{"formula": "(20-23) ScAuGe surface", "sg": "#186", "xc": "DFT-r2SCAN", "surface energy [J/m2]": 1.35}
{"formula": "Sc2Ir6B", "sg": "Fm-3m", "case": "(311) surface", "xc": "DFT-r2SCAN", "surface energy [J/m2]": 2.86}
{"formula": "VP2O7", "sg": "C2/c", "case": "(001) surface", "xc": "r2SCAN+U", "surface energy [J/m2]": 0.83}
{"formula": "Cu2HgSnS4", "sg": "I-42m", "case": "(112) surface", "xc": "DFT-r2SCAN", "surface energy [J/m2]": 0.44}
{"formula": "(103) Ag13Ga5 surface", "sg": "#6", "xc": "DFT-r2SCAN", "surface energy [J/m2]": 0.95}
{"formula": "TiTe3", "sg": "P21/m", "case": "(10-2) surface", "xc": "rev-vdW-DF2", "surface energy [J/m2]": 0.29}
{"formula": "(001) Zn2TeS surface", "sg": "#122", "xc": "DFT-r2SCAN", "surface energy [J/m2]": 0.53}
{"formula": "(11-20) Sr3Sb2O8 surface", "sg": "#166", "xc": "DFT-r2SCAN", "surface energy [J/m2]": 0.69}
{"formula": "W7Mo", "sg": "Im-3m", "case": "(310) surface", "xc": "DFT-r2SCAN", "surface energy [J/m2]": 4.01}
{"formula": "(11-23) Zr2IrAl3 surface", "sg": "#166", "xc": "DFT-r2SCAN", "surface energy [J/m2]": 1.96}
{"formula": "(231) Cu4Ge surface", "sg": "#87", "xc": "DFT-r2SCAN", "surface energy [J/m2]": 1.22}
{"formula": "(0001) LiCa2Pd3 surface", "sg": "#166", "xc": "DFT-r2SCAN", "surface energy [J/m2]": 0.97}
{"formula": "(30-32) HoRhSn surface", "sg": "#189", "xc": "DFT-r2SCAN", "surface energy [J/m2]": 1.27}
{"formula": "antiperovskite La3InN", "sg": "Pm-3m", "case": "(211) surface", "xc": "r2SCAN+rVV10", "surface energy [J/m2]": 1.19}
{"formula": "YAlTeO6", "sg": "P-31c", "case": "(11-24) surface", "xc": "DFT-r2SCAN", "surface energy [J/m2]": 1.41}
{"formula": "(110) LiNd2Si2 surface", "sg": "#127", "xc": "DFT-r2SCAN", "surface energy [J/m2]": 1.07}